First-principles data

Within HISS, HfTiAu$_2$ (C2/m, monoclinic) (+1.2% strain applied along the [100] axis) is found to have a density of states within about 0.2 eV of the Fermi level of 0.289 states/eV per atom, a spin polarisation near the Fermi level of -6.98 % and a largest spin moment on one atom of 1.382 μB.
Ba$_2$FePbN$_6$ (P4/mmm, tetragonal) was studied in PBEsol+DMFT, where its calculated band gap equals 0.00 eV.